reaction Cu(iPr-amd)* → Cu(CH3CH(CH2)NC(CH3)NCH(CH3)CH3)* + H* on Al-terminated θ-CuAl2(001), iPr-amd: N,N'-diisopropylacetamidinate by harmonic transition-state theory on rev-vdW-DF2 (remark: this method missed its lab check on barriers) → lg(k_fwd/s⁻¹) at 200 °C -1.5, lg(k_fwd/s⁻¹) at 300 °C 0.9, lg(k_fwd/s⁻¹) at 400 °C 2.6, 300 °C reverse rate constant per site at unit coverages, log10(k/s⁻¹) 2.2, log₁₀ of the surface reaction probability per collision from the gas phase at 300 °C 0.0
gaseous RhCp(CO)(OH2), name: aqua(carbonyl)(cyclopentadienyl)rhodium by ωB97M-V//ωB97X-D3(BJ) → Rh 4d character of the orbital vacated on vertical ionization 48 %, C 2p character of the orbital vacated on vertical ionization 45 %, O 2p character of the orbital vacated on vertical ionization 5 %, RMS radius of the orbital vacated by vertical ionization 1.9 angstrom
Al(N(CH₃)₂)2(acac)(ads) on CoAl(110) (Al/Co termination), acac: acetylacetonate by optB88-vdW//rev-vdW-DF2 (remark: the same calculation in rev-vdW-DF2 missed its lab check) → E_ads (negative if bound) -2.58 eV, formation energy E_f with respect to solid aluminum and gaseous CH₄, H₂O, NH₃ and H₂ 3.74 eV
180° domain wall on (010) in polar orthorhombic (Pca21) ZrO₂, with the tetragonal pattern reversed and the polar layers shifted by half a cell, at -1% biaxial strain across the polar axis by PBEsol (remark: not checked against measurements) → change of P across the DW, with O remaining inside its cation tetrahedron 115.4 μC/cm2
the gas-phase reaction TaBr → Ta + Br by ωB97M(2)//PBE0-D3(BJ) (remark: spin-orbit coupling is treated only roughly; a ground state's spin is unsure) → bond-breaking enthalpy at 298 K 337.9 kJ/mol
clean Cu(111), reaction Hf(NO3)4 → HfN4O12* (with its ring open), 0.88 nm² cell, gas at 10 Pa by transition-state theory on rev-vdW-DF2//r2SCAN+rVV10 (remark: this method missed its lab check on sticking probabilities; an upper limit; no saddle was found) → log10 of the reactive sticking coefficient at 250 °C 0.0
the aqueous reaction CH3C(O)OOH + SiH2(CH3)(SiH2OH) → CH3COOH + SiH2(CH3)(OSiH2OH), undissociated molecules at 1 mol/L in pure water, no explicit solvent by ωB97M-V/C-PCM//B3LYP-D4 (remark: checked against only a few measurements) → ΔG at 25 °C -552.9 kJ/mol
oxygen interstitial (O_i) in amorphous In-Zn oxide with In:Zn = 5:1, at a site where it rests at charge 0 as a peroxide ion, with O bonded to In at 2.19 Å, In at 2.20 Å, In at 2.64 Å, and O bonded to In at 2.13 Å, In at 2.29 Å, Fermi level at the conduction band minimum, against ½O2 by HSE06 (remark: a learned potential made the glass; not checked against measurements, and a related check on crystals missed; a single hole may be bound too weakly; one site in one model) → ΔE_f (charge -1) 0.82 eV
[In(H₂O)₆]³⁺(aq) + C₃H₆NO₃⁻(aq) ⇌ [In(C₃H₆NO₃)(H₂O)₄]²⁺(aq) + 2 H₂O, ligand, in any protonation state: L-serinate by r2SCAN-D4/SMD//B3LYP-D4 with no outer waters (remark: the same calculation in ωB97M-V/SMD missed its lab check; the method's mean absolute error on like measurements is 8.8 log units) → log10 of the complex formation constant at 25 °C 19.4
C₂H₅ + O → CH₃CH + OH reaction with all species adsorbed on Mo(321) by RPBE//rev-vdW-DF2 → activation barrier from reactants adsorbed at infinite separation 1.55 eV
amorphous indium gallium zinc oxide with an atomic ratio of In:Ga:Zn = 4:1:1, In atom (bonded to 5 O; to 6 O without the defect; 2.60 Å from the defect) at an O vacancy holding one H (charge +1; as H on metal; the missing O was bonded to 4 In; nearest metals In at 2.0 Å, In at 2.3 Å, In at 2.6 Å, In at 2.6 Å and In at 3.5 Å) by LAK on r2SCAN geometries (remark: such values missed their lab check, which had only other elements; a learned potential made the glass) → ¹¹⁵In nuclear quadrupole coupling constant (C_Q) 286 MHz
dissociative electron attachment to gas-phase YF₃ yielding YF₂⁻ + F by B2GP-PLYP-D3(BJ)//ωB97X-D3(BJ) (remark: not checked against measurements) → minimum energy thermochemically required for the reaction at 0 K 5.46 eV
HfSiO₄ [I4₁/amd, #141], Si vacancy, charge -3, spin 1/2, about Cs symmetry, nucleus: O with 1 Si at 1.62 Å and 2 Hf at 2.26 Å, 2.22 Å from the atom with the most spin by r2SCAN on HSE06 geometries (remark: this charge is never the stable one; in a test radical the isotropic part was over 25% off the all-electron value) → isotropic hyperfine parameter a for ¹⁷O -82.9 MHz, ¹⁷O axial hyperfine parameter b with A∥ = a + 2b -14.4 MHz
alpha-Ga₂O₃, H in an interstitial position, charge +1, no free-carrier scattering, 1e20 defects/cm³ by PBEsol (partly with r2SCAN force constants) + T-matrix and Boltzmann transport (remark: the same calculation in r2SCAN missed its lab check on dopants that give free carriers; the defect's scattering is probably a little low) → avg. phonon-defect scattering rate (ΔIFC only, f = 1.5 THz) 0.64 ns⁻¹, avg. phonon-defect scattering rate (ΔIFC only, f = 2 THz) 2.4 ns⁻¹, avg. phonon-defect scattering rate (ΔIFC only, f = 3 THz) 28 ns⁻¹, avg. phonon-defect scattering rate (ΔIFC only, f = 4 THz) 44 ns⁻¹, avg. phonon-defect scattering rate (ΔIFC only, f = 6 THz) 49 ns⁻¹, avg. phonon-defect scattering rate (ΔIFC only, f = 8 THz) 80 ns⁻¹
rs-AlN with 20.8 cation% Sc, stress-free, one quasi-random Al38Sc10N48 cell by HSE06 on r2SCAN+rVV10 geometries (remark: this method missed its lab check) → computed E_gap (counting any defect levels) 3.18 eV
amorphous SiO₂ slab with a surface OH density of 4.1 nm⁻² bearing the O-Ru(CO)₃(tmm·H)* species from addition of Ru(tmm)(CO)₃ to O-H*, reaction Ru(CO)3(tmm·H)* + H2 → Ru(CO)2(tmm·H)(H2)* + CO, 1.45 nm² cell by r2SCAN+rVV10 (remark: one patch of a glass that a learned potential made; the slab has a lower form) → length of the Ru-H bond created by the reaction, measured in the product 1.80 angstrom
isolated system of one neutral rubidium atom and one neutral cadmium atom, lowest electronic state found, relative to the separate atoms by scalar-relativistic r2SCAN (remark: not checked against measurements) → pair interaction energy at an interatomic distance of 2.2 Å 3.581 eV, pair interaction energy at an interatomic distance of 2.4 Å 2.150 eV, pair interaction energy at an interatomic distance of 2.6 Å 1.244 eV, pair interaction energy at an interatomic distance of 2.8 Å 0.664 eV, pair interaction energy at an interatomic distance of 3 Å 0.307 eV, pair interaction energy at an interatomic distance of 3.25 Å 0.054 eV
(2×1)-reconstructed Si(100) surface with one Si–NH₂ and one Si–H per dimer, all Si–NH₂ on the same side of the row, Cl atom (bonded to Si of the surface) of reacted ClF3 (split into Cl (on Si) and 3 × F (on Si)), coverage 0.85 per nm² by HSE06 ΔSCF on r2SCAN+rVV10 geometries (remark: other products may be lower) → Cl 2p3/2 core ionization energy (relative to the vacuum level of the surface with no adsorbate, calibrated using one experimental peak) 204.11 eV
bond cleavage in MoO(NH₃)Cl₃* yielding MoO(NH₃)Cl₂* and Cl* on the Mo/N-terminated (001) facet of β-phase Mo₂N by harmonic transition-state theory on RPBE//rev-vdW-DF2 → lg(k_fwd/s⁻¹) at 200 °C 7.1, lg(k_fwd/s⁻¹) at 300 °C 8.2, lg(k_fwd/s⁻¹) at 400 °C 8.9, 300 °C reverse rate constant per site at unit coverages, log10(k/s⁻¹) 7.7
a-In₂O₃, O atom (bonded to 5 In; to 4 In without the defect; 3.62 Å from the defect) at interstitial H (charge -1; as a hydroxyl; nearest metals In at 2.6 Å, In at 2.7 Å, In at 2.8 Å, In at 2.9 Å and In at 2.9 Å) by r²SCAN (remark: not checked against measurements; a learned potential made the glass; it may ionize in a larger cell; metals trap two of the electrons, and in HSE06 such forms are almost never as stable as charge +1; includes a lasting rearrangement of the glass; without the cell's charged background, about 0.2 eV higher per unit of positive charge; with the core hole its sign may differ) → O 1s binding energy shift without final-state effects, relative to the O average in the defect-free film -0.15 eV, initial-state oxygen 1s core-electron binding energy minus that of the same atom without the defect 0.57 eV
amorphous phase of InGaZnO₄ (3 K/ps quench), O atom (neighbours Zn at 1.99 Å (which has 4 O), In at 2.17 Å (6 O), In at 2.25 Å (6 O), In at 2.27 Å (6 O); 2.47 Å from the defect) at interstitial H (charge 0; as H on metal; nearest metals Zn at 1.8 Å, Zn at 1.9 Å, In at 2.5 Å, Ga at 2.8 Å and Zn at 3.4 Å) by LAK on r2SCAN geometries (remark: a learned potential made the glass; the structure isn't a minimum in HSE06; this form is never the stable one in HSE06) → s-projected atomic spin population (PAW sphere) 0.003 electrons, p-electron spin moment of the atom within its PAW sphere 0.072 electrons
3C-SiC [F4̄3m, #216], Zr-for-Si substitution by DD-RSH-CAM → nearest-neighbour Zr–C distance, charge state 0 2.10 angstrom, Zr off-site displacement, q = 0 0.01 angstrom
2H-MoS₂ [P6₃/mmc, #194], Ga-for-Mo substitution, with the pure elements as reservoirs by r2SCAN+rVV10 with HSE06 band edges (remark: not checked against measurements) → midgap formation energy 4.47 eV, thermodynamically stable charge state at E_F = E_VBM + E_g/2 -1 e
Pt [Fm3̄m, #225], H in an interstitial position, most stable site, H next to 4 Pt by r²SCAN (remark: run without spin, though r2SCAN would give the crystal moments) → q_Bader(H) -0.03 e, V_Bader(H) 2.1 Å^3
GaN:Si (P6_3mc, N_Si = 9.2×10²⁰ cm⁻³, substitutional on 2.08% of the Ga sublattice), periodic array of neutral dopants, at the undoped r2SCAN lattice, no spin-orbit coupling by HSE06 on r2SCAN geometries (remark: this method missed its lab check) → E_F relative to the VB edge 4.280 eV, optical band gap widening 1.249 eV, m*_opt (electrons) 0.402 mₑ, unscreened plasma frequency 1.77 eV
single Y atom on free-standing monolayer 1H-MoS₂ with a V_MoS6 vacancy complex (one Mo and its six S neighbours missing), where it lands, in a periodic sheet of 74 atoms by HSE06+rVV10 on r2SCAN+rVV10 geometries → absolute HOMO level on the vacuum scale, atom side -6.08 eV, bottom empty electronic level, measured from the vacuum level on the side where the atom sits -5.09 eV
gas-phase reaction Hf(CH3)2Cp2 + B(OH)(OSiH3)2 → Hf(OB(OSiH3)2)(CH3)2Cp + CpH, second reactant: a molecular model of boron's hydroxyl; surface modeled: silica by PW6B95-D3(BJ)//ωB97X-D3(BJ) (remark: not checked against measurements; part of the path wasn't followed, so the barrier may be higher) → H(TS) − H(separated reactants) at 298 K on the singlet (S = 0) surface 86.8 kJ/mol
GaP [F-43m], coherent twin boundary on (111), a rotation twin, under 3% compressive strain along the plane's normal, counting the work against that constant stress by LDA on r2SCAN geometries → change in electron potential energy across the fault in the direction of the cation face -0.012 eV
PbTiO₃ with the perovskite structure, (001) film at +2% biaxial strain, space group Amm2, pseudocubic axes a ≤ b, single domain at 0 K and fixed strain by r2SCAN+rVV10 with PBEsol's Born charges and ε∞ (remark: this method missed its lab check; the cell is polar, so this may be a frozen ferroelectric's response) → minimum eigenvalue of the total (electronic + ionic) dielectric tensor 25.3, intermediate principal component of the diagonalized static dielectric tensor 123, largest principal zero-frequency dielectric constant 362
monoclinic P21/c HfO₂ with 3.12% cation-site Ca doping and 1.56% of O sites vacant for charge compensation, clamped to the polar phase's (111) plane at +1% biaxial strain, in its own lowest orientation, one quasi-random Hf31CaO63 cell by LDA (remark: not checked against measurements) → mean static relative permittivity at constant strain 18.2, strain-clamped static relative permittivity normal to the film, long axis at about 55° and twofold axis at about 55° to the normal, which lies in the obtuse angle 19.5, average ion-clamped dielectric constant ε_∞ 5.10, smallest principal component of the clamped static dielectric tensor 15.9, intermediate principal clamped static permittivity ε^S 18.7, ε_max^S (static, largest principal value) 19.9
hexagonal La₂O₃ [P3̄m1, #164], Mn-for-La substitution, net spin 4 μB at charge 0 and 5 μB at charge -1 by DD-r2SCAN (remark: the carrier changes its orbital on the way; one vibration describes it poorly; other motions may carry the capture; the host also self-traps holes; such barriers missed their lab check, and real ones can be far lower) → ΔE_b for h⁺ capture (Marcus), initial charge state -1 0.02 eV
gas-phase dissociative ionization e⁻ + SiMe(OH)2 → SiMe(OH)⁺ + OH + 2 e⁻ by ωB97M-V//ωB97X-D3(BJ) (remark: not checked against measurements) → minimum energy thermochemically required for the reaction at 0 K 11.93 eV